Task: estimate the r²SCAN+rVV10 result for the etch step (*C)3CH + HF(g) → (*C)2CHF + *CH (HF breaking the C-C back bond) on diamond(111) bearing one H atom on each of its top C atoms (in-plane cell area of 0.88 nm²).
Answer: length of the newly formed C–F bond in the product 1.43 Å and length of the newly formed C–H bond in the product 1.03 Å